NbSe2Cl2 (C2/m), gap: HSE06, wavelength: 589, thickness: 500 by r2SCAN+rVV10 with independent particles and HSE06's gap, where absorption reaches 1 per μm (remark: by direct transitions alone, 0.30 eV above the indirect gap) => photon energy at which absorption reaches 1 per μm 1.82 eV
CdTiO3 (R3c), gap: HSE06, wavelength: 589, thickness: 500 by r2SCAN with independent particles and HSE06's gap, where absorption reaches 1 per μm => photon energy at which absorption reaches 1 per μm 4.15 eV
MnFeO2 (C2/m), gap: HSE06, wavelength: 589, thickness: 500 by r2SCAN+U with independent particles and HSE06's gap, where absorption reaches 1 per μm (remark: by direct transitions alone, 1.40 eV above the indirect gap) => photon energy at which absorption reaches 1 per μm 3.51 eV
KLaO2 (R-3m), gap: HSE06, wavelength: 589, thickness: 500 by r2SCAN with independent particles and HSE06's gap, where absorption reaches 1 per μm => photon energy at which absorption reaches 1 per μm 5.25 eV
BaHgSe2 (Amm2), gap: HSE06, wavelength: 589, thickness: 500 by r2SCAN+rVV10 with independent particles and HSE06's gap, where absorption reaches 1 per μm (remark: by direct transitions alone, 0.11 eV above the indirect gap) => photon energy at which absorption reaches 1 per μm 2.07 eV
SnP2Se2S4 (P1), gap: HSE06, wavelength: 589, thickness: 500 by r2SCAN with independent particles and HSE06's gap, where absorption reaches 1 per μm (remark: by direct transitions alone, 0.30 eV above the indirect gap) => photon energy at which absorption reaches 1 per μm 1.90 eV
Na2PdBr5 (P-1), gap: HSE06, wavelength: 589, thickness: 500 by r2SCAN+rVV10 with independent particles and HSE06's gap, where absorption reaches 1 per μm (remark: by direct transitions alone, 0.15 eV above the indirect gap) => photon energy at which absorption reaches 1 per μm 1.03 eV
Ca2GeSiN4 (I-4), gap: G0W0, wavelength: 589, thickness: 500 by r2SCAN with independent particles and G0W0's gap, where absorption reaches 1 per μm => photon energy at which absorption reaches 1 per μm 5.48 eV